Calculated properties

[PBEsol] MoAlCu₄ in #5: density of states within about 0.4 eV of the Fermi level = 0.691 states/eV per atom, spin polarisation near the Fermi level = -1.25 %, largest spin moment on one atom = 0.137 μB, energy of mixing from MoAl5 and MoCu5 in the R32 structure = -46.39 meV/atom
[HSE06+D3(BJ)] zirconium tritelluride in #11, bromine replacing tellurium (Br_Te) (site 3 of 3), 1 in 24: substitution energy = -0.8 eV
[HSE06] NiAs-type SnCu, indium replacing tin (In_Sn), 6.25% In: density of states within about 0.4 eV of the Fermi level = 0.244 states/eV per atom
[PBEsol] LaFeSn₃ in #107, (100) facet, 9.3 Å film: surface energy = 1.0 J/m²